zinc blende ZnSe, Ge<sub>Se</sub> center
functional: HSE06 hybrid DFT
r<sub>min</sub>(Ge–Zn), charge state q = +2: 2.44 Å
off-center distance of the Ge dopant, charge state +2: 1.60 Å
r<sub>min</sub>(Ge–Zn), charge state q = +1: 2.42 Å
off-center distance of the Ge dopant, charge state +1: 0.46 Å
r<sub>min</sub>(Ge–Zn), charge state q = 0: 2.40 Å
off-center distance of the Ge dopant, charge state 0: 0.09 Å